V$_4$W$_5$(110) [I4/mmm] (13.0 Å film) was studied in DFT-LDA, where its work function equals 5.1 eV. Within MACE-MPA-0 (machine-learned potential), a neutral Sb-on-In antisite (next to 1 As, 2 P and 1 Sb) in In$_8$P$_6$AsSb [Amm2] (32-atom cell, from the pure elements) is found to have a defect formation energy of 1.1 eV. A (001) slab of LaCuIn$_2$ (about 11 Å thick (on the ordered crystal's own axes), with Al for the outermost In) was studied in HSE, where its work function equals 4.0 eV. A neutral Se vacancy (site 2 of 3) in Zn$_4$SSe$_3$ [P3m1] (32-atom cell) was studied in HSE, where its mean outward shift of the defect site's first shell of neighbours equals -0.232 Å and its largest shift of a host atom equals 0.641 Å. Within GGA-PBEsol, S substituting for P in BaPd2PSb [Fmmm] (1 in 6) is found to have a substitution energy of -0.4 eV. Pt on the B site in c-BN (1 in 27) was studied in mBEEF, where its net spin moment of the cell equals 3.002 μB. Within DFT-LDA, TiCo$_2$NiSi$_2$(100) [Pmn2$_1$] (7.2 Å film) (remark: doubtful: it includes the strain energy of another functional's geometry) is found to have a surface energy of 2.6 J/m2. A (100) slab of SrPdAuAs$_2$ (about 9 Å thick (on the ordered crystal's own axes)) was studied in HSE, where its work function equals 4.1 eV. The (110) surface of Pt3Pd2 [I4/mmm] (5.8 Å film) was studied in N12, where its calculated band gap equals 0.0 eV. Bi substituting for Ti (6-fold site) in Ti4ZnN3 [P63/mmc] (12.5% Bi) was studied in DFT-LDA, where its density of states within about 0.4 eV of the Fermi level equals 0.444 states/eV per atom. HfZr$_3$CN$_3$(110) [P4mm] (9.1 Å film) was studied in r2SCAN+SOC, where its density of states within about 0.2 eV of the Fermi level equals 0.269 states/eV per atom. V$_2$Pt(001) [I4/mmm] (11.8 Å film) was studied in MEAM (force field), where its surface energy equals 2.4 J/m2. Within MACE-MPA-0 (machine-learned potential), a neutral Pd-on-Ag antisite in Zr$_4$PdAg [P4/mmm] (24-atom cell, from the pure elements) is found to have a defect formation energy of -1.1 eV. Within PET-OMat-S (machine-learned potential), W$_3$Ta$_2$NbPt$_6$ [C2/m] is found to have a transverse speed of sound in a polycrystal of 2.595 km/s and an elastic Debye temperature of 341.9 K. Hf$_2$TiNbN$_4$(11$\bar{2}$0) [R3m] (7.8 Å film) was studied in r²SCAN, where its density of states within about 0.2 eV of the Fermi level equals 0.449 states/eV per atom. The (100) surface of Pt2Pd2Sn [C2/m] (9.4 Å film) was studied in GGA-PBEsol, where its surface energy equals 1.6 J/m2. A neutral Al-on-Ti antisite in Ti$_2$TaNi$_2$Al$_5$ [P4/mbm] (40-atom cell) was studied in r²SCAN, where its mean outward shift of the defect site's first shell of neighbours equals -0.013 Å and its largest shift of a host atom equals 0.179 Å. PdSe2O5 [C2/c] was studied in GGA-PBEsol, where its calculated widest gap near the Fermi level equals 0.716 eV and its calculated gap between filled and empty levels equals 0.716 eV. Cu on the Ag site (site 3 of 3) in Ag$_6$Zn$_6$Sn [C2/m] (1 in 12) was studied in GGA-PBEsol, where its substitution energy equals 0.3 eV. Ca on the vanadium site in spinel MgV$_2$O$_4$ [Fd$\bar{3}$m] (12.5% Ca) was studied in r²SCAN (remark: not the ground state; doubtful: the cells may differ in a second way, such as a distortion that only some of them made, so their differences needn't come from the stated change), where its density of states within about 0.4 eV of the Fermi level equals 0.291 states/eV per atom. Ta$_3$S$_4$(0001) [P6$_3$/m] (5.0 Å film) was studied in N12, where its work function equals 4.0 eV. Within r²SCAN, the (100) surface of RhNbO4 [I41md] (10.1 Å film) is found to have a work function of 6.2 eV. Within HSE, Se on the S site in RaS$_2$ [C2/c] (1 in 16) is found to have a calculated widest gap near the Fermi level of 2.641 eV and a calculated gap between filled and empty levels of 2.641 eV. Within r2SCAN+D3(BJ)-ATM, Ge on the Al site (site 2 of 3) in In$_4$Al$_3$P$_3$As$_4$ [Cm] (1 in 9) (remark: doubtful: it includes the strain energy of another functional's geometry) is found to have a substitution energy of 2.0 eV. Y$_3$N$_2$(11$\bar{2}$0) [R$\bar{3}$m] (6.9 Å film) was studied in HSE03, where its calculated band gap equals 0.0 eV. Within OFR2, a neutral Ni vacancy in ScNi$_2$Zn [P4/mmm] (32-atom cell) is found to have a density of states within about 0.4 eV of the Fermi level of 0.452 states/eV per atom. Within GGA-PBEsol, RhPtAl$_2$ [Cmmm] is found to have a density of states within about 0.4 eV of the Fermi level of 0.318 states/eV per atom. V substituting for Ta in TaW2Mo3 [P4/mmm] (1 in 4) was studied in PET-MAD-S 1.6 (machine-learned potential), where its substitution energy equals 0.2 eV. Within TM, Zr$_3$Ti$_5$Au$_2$Ag$_2$ [Imm2] (remark: doubtful: it includes the strain energy of another functional's geometry) is found to have an energy of mixing from Zr4AuAg and Ti4AuAg in the P4/mmm structure of 30.4 meV/atom. Within r²SCAN, Sb on the As site in BaLaNi$_2$As$_2$ [P$\bar{3}$m1] (1 in 8) is found to have a substitution energy of 0.6 eV. NbFePd14 [P4/mmm] was studied in r²SCAN, where its lattice constant a equals 5.539 Å and its lattice constant c equals 7.776 Å. Within HSEsol, H substituting for O (site 2 of 4) in YTiSi2O7 [C2] (14.3% H) is found to have a calculated widest gap near the Fermi level of 3.728 eV, a calculated gap between filled and empty levels of 2.171 eV, a net spin moment of the cell of 2 μB and a largest spin moment on one atom of 1.361 μB.